optB88-vdW//rev-vdW-DF2 run on overall reaction 5 TiCl₄(g) + 32 SiHCl₃(g) ⟶ Ti₅Si₃(s) + 29 SiCl₄(g) + 16 H₂(g) (remark: this method missed its lab check, putting depositions too far uphill) finished: electronic reaction energy ΔEr = 4.44 eV, Gibbs reaction energy at 200 °C, all gases at 1 bar each = 2.69 eV, Gibbs reaction energy at 300 °C, all gases at 1 bar each = 2.44 eV, Gibbs reaction energy at 400 °C, all gases at 1 bar each = 2.18 eV
LAK on r2SCAN+rVV10 geometries run on 2H-MoS2 (P63/mmc) with Hf on 4.17% of the Mo sites (7.7×10²⁰ cm⁻³), bulk layered crystal, periodic array of neutral dopants, at the undoped r2SCAN+rVV10 lattice, no spin-orbit coupling (remark: not checked against measurements; its carriers just fill a band of the ordered array, and might be free in a random alloy) finished: theoretical doping-induced change in the separation of the host-like conduction and valence band edges = -0.082 eV
DFT (PBEsol) run on a-HfO₂ (6.7 OH/nm²), band of the symmetric Mo-O stretch of O bonded to Hf and Mo (mixed with the bend of OH bonded to two Hf; 2 modes per cell) at the reacting site after the step O-H* + MoO2Cl2 → O-MoO2Cl* + HCl, 1.2 nm² cell (remark: not checked against measurements; one small patch, and a learned potential made the glass; the product may have lower forms) finished: infrared band strength per cell for out-of-plane polarisation = 110 km/mol
r2SCAN meta-GGA run on amorphous In-Ga-Zn oxide (In:Ga:Zn = 2:1:1), O atom (bonded to 2 In and 1 Ga; 3.79 Å from the defect) at an O vacancy with one H 3.1 Å away (charge -1; as H on metal; the missing O was bonded to 1 Ga and 2 Zn; the metals nearest to the vacant site are Zn at 1.6 Å, Ga at 1.6 Å, Zn at 2.2 Å, Zn at 2.6 Å and In at 3.3 Å) (remark: not checked against measurements; a learned potential made the glass; the structure isn't a minimum in HSE06; it may ionize in a larger cell; metals trap two of the electrons, and in HSE06 such forms are almost never as stable as charge +1; without the cell's charged background, about 0.2 eV higher per unit of positive charge; with the core hole its sign may differ) finished: initial-state ΔBE(O 1s) vs. the O mean in the defect-free film = -0.11 eV, O 1s binding energy shift in the initial-state approximation, relative to the same atom without the defect = -0.08 eV
rev-vdW-DF2 run on loss of one Cl atom from adsorbed AlClI to the surface, forming AlI* and Cl*, on Al-terminated NiAl(100) (remark: this method missed its lab check) finished: energy barrier for the surface reaction from the adsorbed initial state = 0.24 eV
r2SCAN molecular dynamics run on pristine Cu(110) after an uptake of 16.7 N atoms nm⁻², recoil ejection of N from the surface, kick along the outward normal to the N atom, which has 4 N-Cu bonds to the surface and lies 0.05 Å below the highest atom, 0.72 nm² cell at 0 K (remark: not checked against measurements) finished: residual outward Ek of escaped N (est., E_recoil = 6.146 eV) = 0.04 eV, residual outward Ek of escaped N (est., E_recoil = 8.181 eV) = 2.34 eV
r2SCAN on HSE06 geometries run on α-Al2O3 in R-3c, Mg on Al's site next to Zn on Al's site, charge +1, spin 3/2, about C1 symmetry, nucleus: Al with 6 O at 1.83 to 1.99 Å, 6.6 Å from the atom with the most spin (remark: the isotropic part lacks core polarization) finished: isotropic hyperfine parameter a for ²⁷Al = -6.86 MHz, ²⁷Al anisotropic hyperfine constant b (A∥ = a + 2b) = 0.29 MHz
ωB97X-D3(BJ) run on protolytic elimination of HBr from SiBr₂I₂ + HI to form SiBrI₃ in the gas phase finished: first reactant's reacting Si–Br bond length = 2.19 Å, Mayer bond order of the reacting Si-Br bond in the first reactant = 1.24, atomic charge of Si in the first reactant from Hirshfeld population analysis = 0.20 e, R_H–I (reacting bond in reactant 2) = 1.61 Å, H–I Mayer bond order in the second reactant (reacting bond) = 0.99
ωB97M-V/SMD//B3LYP-D4 run on third transition state in the aqueous cleavage of the Zn-O bond of Zn(OH)(H2O)2-OSn(OH)3 (a cluster model of an oxide of In, Ga, Zn or Sn, such as IGZO or ITO) by HF with H3O⁺, 3 further explicit waters, etchant at 1 mol/L, its parts already together, a path on which the metal first binds the new group; at this point: Zn-O breaks finished: partial charge on the central Zn from IAO population analysis = 1.58 e, IAO partial charge of the leaving oxygen atom = -0.73 e
transition-state theory on HSE06-D3(BJ)//r2SCAN+rVV10 run on OH-terminated α-cristobalite SiO₂(101), 4.9 single SiOH/nm², reaction O-Ni(C5H5)* + N2H4 → O-Ni(NHNH2)* + CpH (co-reactant's ligand exchange; following O-H* + NiCp2 → O-Ni(C5H5)* + CpH; the grafted Ni is bonded to one O of the surface), 1.63 nm² cell (remark: r2SCAN+rVV10 missed its lab check on barriers; the products lie above the transition state) finished: log10 of the rate in s⁻¹ per unoccupied site for gas-phase reactant at 1 Torr crossing the barrier at 200 °C = -4.7, log10 of the rate in s⁻¹ per unoccupied site for gas-phase reactant at 1 Torr crossing the barrier at 300 °C = -3.8, log10 of the rate in s⁻¹ per unoccupied site for gas-phase reactant at 1 Torr crossing the barrier at 400 °C = -3.1, log₁₀ of the first-order rate constant for reaction from the adsorbed state, in s⁻¹, at 100 °C = -8.5, log₁₀ of the first-order rate constant for reaction from the adsorbed state, in s⁻¹, at 200 °C = -4.1, log₁₀ of the first-order rate constant for reaction from the adsorbed state, in s⁻¹, at 300 °C = -1.2
B3LYP-D4/C-PCM run on the first transition state in the aqueous cleavage of the Si-H bond of Si(SiH3)3-H (a cluster model of silicon) by HF, 6 further explicit waters, etchant at 1 mol/L, associative path; at this point: Si-F forms and 2 H transfers finished: Si(central)–H(leaving) bond length = 1.498 Å, imaginary-mode frequency νi (magnitude) = 541 cm^-1, forming Si–F bond distance = 1.921 Å, ∠(forming bond, bond to LG) = 85 deg
r2SCAN+rVV10 with PBEsol's Born charges and ε∞ run on rutile TiO₂ supercell of 12 formula units containing 1 titanium vacancy and 4 Sb substituting for Ti, lowest arrangement found, stress-free, space group Pmm2, the ideal rutile cell's axes a ≤ b, single domain at 0 K and fixed strain (remark: this method missed its lab check; the rutile cell can't hold a distortion that may lower it; a very soft mode makes the permittivity uncertain along one axis; functionals disagree over twofold along one direction; the cell is polar, so this may be a frozen ferroelectric's response; undoped rutile TiO2 comes out much too soft) finished: Tr(ε_static)/3 = 118, static εr (E ∥ a) = 137, εb(0) = 137, static relative permittivity along the c axis = 81.6
r2SCAN+rVV10 run on yttrium-doped HfO₂ in the polar Pca2_1 phase, Y on 12.5% of cation sites with compensating V_O on 3.12% of O sites, (111) film at -2% biaxial strain, one quasi-random Hf28Y4O62 cell finished: mean BEC of Y = 3.94 e, mean BEC of Hf = 5.13 e, mean BEC of O = -2.57 e
rev-vdW-DF2 run on dissociation of adsorbed cyclo[C(CH₃)(SiH₂)CHCHCHCH] into adsorbed cyclo[C(CH₃)(SiH)CHCHCHCH] and adsorbed H on the Si-terminated (210) surface of HfSi (cell axes ordered b < c < a) (remark: not checked against measurements) finished: ΔE of reaction with adsorbates at infinite separation = 0.05 eV
HSE06 hybrid DFT run on In DB (neighbors: 2 As, 1 O) near the HfO₂/InAs(001) interface (In-terminated InAs), 0.2 Å into the InAs from interface 1, the upper cation-terminated (001) face of InAs against HfO2 (remark: one site in one model; one charge is only metastable; this method failed its lab check on Si and SiC; includes rebonding) finished: vertical transition level relative to the valence band maximum of InAs, q = -1 → 0 = 0.44 eV, structural relaxation energy after vertical charging, q = -1 to q = 0 = 0.55 eV, mass-weighted atomic displacement on charge capture or emission, ΔQ (0/-1) = 6.5 amu^½ Å
r2SCAN+rVV10 run on MgF₂(110), ligand transfer F* + AlCl3 → Cl* + AlFCl2, which hands Cl to a top Mg atom (originally bonded to 5 F), 1.58 nm² cell (remark: not checked against measurements; the ligand ends on another atom) finished: ΔE (separated reactants → separated products) = 0.12 eV
r2SCAN+rVV10 run on Ca,Nb:HfO₂, orthorhombic Pbcn, 6.25% Ca + 12.5% Nb on cation sites, stress-free, one quasi-random Hf26Nb4Ca2O64 cell finished: V/N_cation = 35.93 Å3
HSE06 hybrid DFT run on monoclinic ZrO₂, C_O–Mg_Zr pair, charge 0, spin 1, on the O site with 3 Zr at a mean 2.09 Å, about C1 symmetry, nucleus: O with 3 Zr at 2.03 to 2.13 Å, 2.76 Å from the atom with the most spin finished: smallest-magnitude principal value of the ¹⁷O hyperfine tensor = -4.41 MHz, intermediate-magnitude principal value of the ¹⁷O hyperfine tensor = -4.69 MHz, principal component of A(¹⁷O) with the largest absolute value = -12.6 MHz, core-polarization contribution to the ¹⁷O isotropic hyperfine coupling constant = 1.99 MHz
r2SCAN ΔSCF on r2SCAN+rVV10 geometries run on bare (100)-oriented germanium surface with asymmetric dimers in a primitive (2×2) pattern, N atom (bonded to H, N and C) of intact adsorbed benzotriazole, coverage 0.78 per nm² (remark: not checked against measurements; less sure, as electrons probably drifted into a level that the hole pulls down) finished: core-level N 1s binding-energy shift (relative to N bonded to H, C and N in gaseous benzotriazole) = -0.48 eV, final-state (screening) part of the N 1s shift (relative to N bonded to H, C and N in gaseous benzotriazole) = -2.17 eV
PBEsol on r2SCAN geometries run on TaTiN₂ in No. 141, point defect Agᵢ, an ordered alloy (remark: not checked against measurements; it pushes an atom of N off its site) finished: Ag defect formation energy (reference: elemental bulk Ag) = 11.43 eV
rev-vdW-DF2//r2SCAN+rVV10 run on tetragonal SrTiO₃(001) with TiO₂ termination, initially bare, after exchange of 5.0 O/nm², each for 2 Br, removal of one surface atom as SrBr2(g), 1.21 nm² cell (remark: not checked against measurements; a rebuilt layer, which a real surface needn't reach; an upper bound) finished: E_removal (easiest site found, any ligands from the surface) = 2.43 eV
r2SCAN meta-GGA run on non-crystalline In-Zn oxide of metal composition In:Zn = 1:1, Zn atom (bonded to 4 O; 3.96 Å from the defect) at interstitial H (charge +1; as a hydroxyl; nearest metals Zn at 2.5 Å, Zn at 2.5 Å, In at 2.6 Å, Zn at 2.9 Å and Zn at 2.9 Å) (remark: such values missed their lab check; a learned potential made the glass) finished: C_Q(⁶⁷Zn) = -26.2 MHz, asymmetry parameter of the nuclear quadrupole interaction = 0.55
CCSD(T)//ωB97X-D3(BJ) run on gaseous BCl2(OtBu), name: (tert-butoxy)dichloroborane (remark: not checked against measurements; the ion is at best metastable) finished: E(neutral) − E(anion) at the anion's equilibrium geometry = 1.31 eV
r2SCAN+rVV10 run on CoSi₂(001)/Pca2_1-ZrO₂(001)/CoSi₂(001) junction in short circuit with Co termination of both electrodes, 8 cation planes thick, fluorite-type CoSi2 strained to fit the film, abrupt single-domain model, polarization counted from cubic fluorite, polarized from bottom to top, with one O moved from the film's outermost layer into the electrode at the bottom interface, one per 53 Å², neutral cell, planes counted from the interface that the polarization points away from (remark: not checked against measurements) finished: out-of-plane polar displacement of cations relative to anions in cation layer 2 = 0.42 Å, out-of-plane polar displacement of cations relative to anions in cation layer 3 = 0.39 Å, out-of-plane polar displacement of cations relative to anions in cation layer 4 = 0.39 Å, out-of-plane polar displacement of cations relative to anions in cation layer 5 = 0.39 Å, out-of-plane polar displacement of cations relative to anions in cation layer 6 = 0.41 Å, out-of-plane polar displacement of cations relative to anions in cation layer 7 = 0.42 Å
optB86b-vdW run on HfSSe-on-ZrS₂ bilayer, with the HfSSe layer ordered Se-Hf-S upward, going from AbC AcB to AbC BaC stacking by sliding, sites lettered from the bottom, anions in capitals, strained to a common lattice (remark: not checked against measurements; sensitive to the choice of valence shells) finished: interlayer binding energy in AbC AcB stacking = 21.27 meV/Å^2, sliding energy barrier from AbC AcB stacking = 14.97 meV per unit cell, area-normalised sliding barrier from the AbC AcB stacking = 1.289 meV/Å^2, sliding energy barrier from AbC BaC stacking = 9.56 meV per unit cell, peak interlayer shear stress (AbC AcB start) = 285 MPa
r2SCAN on HSE06 geometries run on wurtzite GaN in No. 186, Li_Ga–Hᵢ pair, charge +1, spin 1, about Cs symmetry, nucleus: Ga with 4 N at 1.93 to 1.95 Å, 1.95 Å from the atom with the most spin, mean of 2 alike, the higher in isotropic coupling's size of 2 such finished: ⁶⁹Ga quadrupole coupling constant = 11.3 MHz, N↑ − N↓ in the atom's Voronoi cell = -0.006 electrons
rev-vdW-DF2 run on single manganese atom substituted into the ruthenium lattice 2.3 Å beneath the (10-11) face finished: height of Mn relative to the top atomic plane of the clean surface = -2.26 Å, off-center displacement of Mn = 0.02 Å, Mn–Ru NN distance = 2.46 Å, partial charge on Mn from Bader analysis = 0.49 e, Δm_tot of the slab = 0.5 μB, maximum host-atom displacement = 0.06 Å
optB88-vdW//rev-vdW-DF2 run on CCO/RuAl(110) with mixed Al/Ru termination (remark: the same calculation in rev-vdW-DF2 missed its lab check) finished: formation energy relative to CH₄(g), H₂O(g) and H₂(g) = 2.81 eV
PBEsol on HSE06 geometries run on rutile (TiO₂), point defect Ni_Ti, charge -1, spin 1/2, about C2h symmetry, nucleus: Ti with 6 O at 1.86 to 2.01 Å, 3.53 Å from the atom with the most spin, mean of 4 alike (remark: hardly checked against measurements for such a metal) finished: ⁴⁷Ti Fermi contact term a_iso = 0.93 MHz, axial component of the ⁴⁷Ti hyperfine tensor, (A∥ − a_iso)/2 = 0.53 MHz
r2SCAN molecular dynamics run on pristine W(110) after an uptake of 3.5 O atoms nm⁻², recoil ejection of W from the surface, kick along the outward normal to the W atom, which has 10 W-W and 1 W-O bonds to the surface and lies 1.15 Å below the highest atom, 0.85 nm² cell at 0 K, one trajectory after a recoil of 12.17 eV finished: sphere-integrated magnetic moment on the W after 155.31 fs = 4.25 μB, sphere-integrated magnetic moment on the W after 209.31 fs = 4.48 μB, sphere-integrated magnetic moment on the W after 275.31 fs = 4.52 μB
DD-r2SCAN run on zircon-type HfSiO₄, N_O–Y_Hf pair, in its lowest form at each charge (remark: the pair may not be bound; not checked against measurements) finished: defect relaxation volume in charge state -2 at EF = E_VBM = 12.8 Å3, Ω_rel for q = -2 with EF at the conduction-band minimum = 5.0 Å3, change in formation energy per unit tensile biaxial strain in the (001) plane for charge state -2 with the Fermi level at the valence band maximum = -236 meV/%, strain derivative of the defect formation energy for uniaxial stress along [100] (tensile strain positive), charge state -2, EF at the VBM, minimum over defect orientations = -117 meV/%, max. dE_f/dε over orientations (uniaxial stress ∥ [100], tensile ε > 0, q = -2, EF = E_VBM) = -106 meV/%
r2SCAN on r2SCAN+rVV10 geometries run on bare (11-20) face of 4H-SiC, surface Si atom (bonded to 3 C, and to C of the adsorbate; 0.1 Å above the adsorbate-free surface's top heavy atom) beside reacted GaMe3 (split into C2H6Ga (on C) and CH3 (on Si)), coverage 0.93 per nm² (remark: other products may be lower) finished: Q_Bader of Si (ground state) = 2.77 e, final-state Bader charge of Si, including the core-hole charge = 1.79 e